Compound	Case	Method	Result
the reactant complex of the gas-phase abstraction PtCl2(CO)2 + SiH3 → PtCl(CO)2 + SiH3Cl	doublet	ωB97X-D3(BJ)	Pt-Cl bond length (bond that breaks during the reaction) 2.30 Å; Mayer bond order of the reaction's scissile Pt–Cl bond 0.77; r_Si–Cl (bond formed during the reaction) 3.05 Å; bond order (Mayer) of the Si–Cl bond formed on going from reactants to products 0.12
gaseous PtCl2(CO)⁺	doublet, cation of: carbonyldichloroplatinum	ωB97X-D3(BJ)	center–ligand internuclear distance R(Pt–Cl) 2.180 Å; internuclear separation R(Pt–C) 1.845 Å; C–Pt–Cl angle 95 deg; Cl-Pt-Cl bond angle 169 deg